{"compound": "GaScZn3O6", "space_group": "R3m", "method": "DFT (r2SCAN)", "mean Zn Bader volume [Å^3]": 10.4, "mean Sc Bader volume [Å^3]": 8.6, "mean Ga Bader volume [Å^3]": 7.8, "mean O Bader volume [Å^3]": 13.1}
{"compound": "C4H7ONICl", "space_group": "P-1", "method": "r²SCAN+rVV10", "mean C Bader volume [Å^3]": 7.8, "mean H Bader volume [Å^3]": 6.1, "mean O Bader volume [Å^3]": 16.0, "mean N Bader volume [Å^3]": 11.2, "mean I Bader volume [Å^3]": 39.2, "mean Cl Bader volume [Å^3]": 32.0}
{"compound": "Cu2Y7Te2", "space_group": "Imm2", "method": "DFT (r2SCAN)", "mean Y Bader volume [Å^3]": 21.4, "mean Cu Bader volume [Å^3]": 34.9, "mean Te Bader volume [Å^3]": 40.3}
{"compound": "Pb2NaICl4", "space_group": "C2/m", "method": "r²SCAN+rVV10", "mean Na Bader volume [Å^3]": 9.9, "mean Pb Bader volume [Å^3]": 23.5, "mean I Bader volume [Å^3]": 41.8, "mean Cl Bader volume [Å^3]": 30.5}
{"compound": "V2Y2Ge2C", "space_group": "I4/mmm", "method": "DFT (r2SCAN)", "mean Y Bader volume [Å^3]": 16.3, "mean V Bader volume [Å^3]": 10.6, "mean Ge Bader volume [Å^3]": 28.5, "mean C Bader volume [Å^3]": 12.4}
{"compound": "TlCsGeTe5", "space_group": "I4/mcm", "method": "r²SCAN+rVV10", "mean Cs Bader volume [Å^3]": 35.5, "mean Tl Bader volume [Å^3]": 28.9, "mean Ge Bader volume [Å^3]": 19.1, "mean Te Bader volume [Å^3]": 38.7}
{"compound": "Pt2PdY4", "space_group": "R-3m", "method": "DFT (r2SCAN)", "mean Y Bader volume [Å^3]": 16.6, "mean Pd Bader volume [Å^3]": 25.3, "mean Pt Bader volume [Å^3]": 37.1}
{"compound": "Sc5Ni2Ir", "space_group": "I4/mcm", "method": "DFT (r2SCAN)", "mean Sc Bader volume [Å^3]": 12.3, "mean Ni Bader volume [Å^3]": 23.4, "mean Ir Bader volume [Å^3]": 39.5}
{"compound": "SrTe2F11", "space_group": "Ibam", "method": "DFT (r2SCAN)", "mean Sr Bader volume [Å^3]": 16.8, "mean Te Bader volume [Å^3]": 12.4, "mean F Bader volume [Å^3]": 16.0}
{"compound": "C14H16F3NO2", "space_group": "P-1", "method": "r²SCAN+rVV10", "mean C Bader volume [Å^3]": 9.0, "mean H Bader volume [Å^3]": 6.0, "mean O Bader volume [Å^3]": 17.8, "mean N Bader volume [Å^3]": 10.2, "mean F Bader volume [Å^3]": 15.3}
{"compound": "TiAg2BaO4", "space_group": "I222", "method": "DFT (r2SCAN)", "mean Ag Bader volume [Å^3]": 18.6, "mean Ba Bader volume [Å^3]": 23.5, "mean Ti Bader volume [Å^3]": 8.2, "mean O Bader volume [Å^3]": 14.2}
{"compound": "Zn3PtY3Ge2", "space_group": "P-62m", "method": "DFT (r2SCAN)", "mean Y Bader volume [Å^3]": 15.7, "mean Pt Bader volume [Å^3]": 26.4, "mean Zn Bader volume [Å^3]": 16.3, "mean Ge Bader volume [Å^3]": 27.1}
{"compound": "CuPdF5", "space_group": "P1", "method": "r²SCAN+U+rVV10", "mean Cu Bader volume [Å^3]": 9.6, "mean Pd Bader volume [Å^3]": 12.4, "mean F Bader volume [Å^3]": 12.4}
{"compound": "NbCaF6", "space_group": "C2", "method": "DFT (r2SCAN)", "mean Ca Bader volume [Å^3]": 12.1, "mean Nb Bader volume [Å^3]": 10.5, "mean F Bader volume [Å^3]": 16.5}
{"compound": "BiZrHfP", "space_group": "P-3m1", "method": "DFT (r2SCAN)", "mean Hf Bader volume [Å^3]": 14.8, "mean Zr Bader volume [Å^3]": 15.0, "mean Bi Bader volume [Å^3]": 32.8, "mean P Bader volume [Å^3]": 23.9}
{"compound": "Y2Te3", "space_group": "P2_1/m", "method": "r²SCAN+rVV10", "mean Y Bader volume [Å^3]": 16.5, "mean Te Bader volume [Å^3]": 47.4}
{"compound": "PdSr2Ba", "space_group": "Pnna", "method": "DFT (r2SCAN)", "mean Ba Bader volume [Å^3]": 43.8, "mean Sr Bader volume [Å^3]": 45.2, "mean Pd Bader volume [Å^3]": 51.9}
{"compound": "(C4H6O2N2)(C2H2O4)·2H2O", "space_group": "P-1", "method": "r²SCAN+rVV10", "mean C Bader volume [Å^3]": 5.7, "mean H Bader volume [Å^3]": 3.2, "mean O Bader volume [Å^3]": 16.9, "mean N Bader volume [Å^3]": 13.2}
{"compound": "GaPbCl3", "space_group": "C2/m", "method": "r²SCAN+rVV10", "mean Pb Bader volume [Å^3]": 23.4, "mean Ga Bader volume [Å^3]": 26.2, "mean Cl Bader volume [Å^3]": 30.4}
{"compound": "Cu2SrSi", "space_group": "Cmcm", "method": "DFT (r2SCAN)", "mean Sr Bader volume [Å^3]": 18.4, "mean Cu Bader volume [Å^3]": 18.9, "mean Si Bader volume [Å^3]": 19.9}
{"compound": "LaY2As3", "space_group": "Immm", "method": "r²SCAN+rVV10", "mean La Bader volume [Å^3]": 21.8, "mean Y Bader volume [Å^3]": 16.0, "mean As Bader volume [Å^3]": 34.3}
{"compound": "C7H8Br3N", "space_group": "P2_1/c", "method": "r²SCAN+rVV10", "mean C Bader volume [Å^3]": 10.0, "mean H Bader volume [Å^3]": 5.3, "mean N Bader volume [Å^3]": 13.5, "mean Br Bader volume [Å^3]": 36.3}
{"compound": "Sn3Co2Te3", "space_group": "R-3", "method": "DFT (r2SCAN)", "mean Co Bader volume [Å^3]": 13.8, "mean Sn Bader volume [Å^3]": 23.7, "mean Te Bader volume [Å^3]": 30.4}
{"compound": "ZnNiCoSc", "space_group": "F-43m", "method": "DFT (r2SCAN)", "mean Sc Bader volume [Å^3]": 9.8, "mean Co Bader volume [Å^3]": 14.9, "mean Ni Bader volume [Å^3]": 15.3, "mean Zn Bader volume [Å^3]": 13.6}
{"compound": "Au2TiMg", "space_group": "Pmmm", "method": "DFT (r2SCAN)", "mean Mg Bader volume [Å^3]": 5.7, "mean Ti Bader volume [Å^3]": 10.6, "mean Au Bader volume [Å^3]": 26.2}
{"compound": "C5H13NO", "space_group": "P21/c", "method": "r²SCAN+rVV10", "mean C Bader volume [Å^3]": 8.2, "mean H Bader volume [Å^3]": 5.6, "mean O Bader volume [Å^3]": 19.0, "mean N Bader volume [Å^3]": 15.1}
{"compound": "Ti4In3", "space_group": "P6/mmm", "method": "DFT (r2SCAN)", "mean Ti Bader volume [Å^3]": 15.7, "mean In Bader volume [Å^3]": 23.6}
{"compound": "CrGeON", "space_group": "Pmc2_1", "method": "DFT (r2SCAN)", "mean Cr Bader volume [Å^3]": 14.2, "mean Ge Bader volume [Å^3]": 8.6, "mean O Bader volume [Å^3]": 11.8, "mean N Bader volume [Å^3]": 13.3}
{"compound": "RhCo2CaSi2", "space_group": "Imma", "method": "DFT (r2SCAN)", "mean Ca Bader volume [Å^3]": 12.6, "mean Co Bader volume [Å^3]": 14.2, "mean Rh Bader volume [Å^3]": 19.7, "mean Si Bader volume [Å^3]": 12.3}
{"compound": "Zn6AgCu", "space_group": "P-6m2", "method": "DFT (r2SCAN)", "mean Cu Bader volume [Å^3]": 13.8, "mean Ag Bader volume [Å^3]": 17.2, "mean Zn Bader volume [Å^3]": 13.5}
{"compound": "Fe2YSi2", "space_group": "I4/mmm", "method": "DFT (r2SCAN)", "mean Y Bader volume [Å^3]": 14.4, "mean Fe Bader volume [Å^3]": 13.4, "mean Si Bader volume [Å^3]": 18.4}
{"compound": "AuAgHf4N2", "space_group": "Amm2", "method": "DFT (r2SCAN)", "mean Hf Bader volume [Å^3]": 13.9, "mean Ag Bader volume [Å^3]": 21.0, "mean Au Bader volume [Å^3]": 24.2, "mean N Bader volume [Å^3]": 11.7}